formula, case, theory, remark, q_Bader(ads) at the TS [e]
elementary step MoO2Br2* → MoO2Br* + Br* on B-covered Mo(110) with 23.2 preadsorbed B atoms per nm², simulation cell of 1.12 nm² in the surface plane, rev-vdW-DF2, the saddle has no imaginary mode on a rigid slab, -1.10